Calculated properties

We ran PBEsol on Sr4PbSnS6 [C2/m] and found that its V/N is 26 Å3/atom. When Mg2GaSbN4 [Pmn21] is calculated with r²SCAN, the calculated electronic band gap is 1.8 eV. When Na8Mo2N4SO3 [P1] (under 5 GPa) is calculated with r²SCAN, the V/N is 15 Å3/atom. We ran r²SCAN on Cd4MgSTe4 [R3m] and found that its ρ is 5.136 g/cm^3, its mean NN distance is 2.738 angstrom, its lattice parameter along the a axis is 4.530 angstrom, its unit cell dimension c is 55.48 angstrom and its ⟨d_NN⟩ (Mg site, 4-fold coordination) is 2.783 angstrom.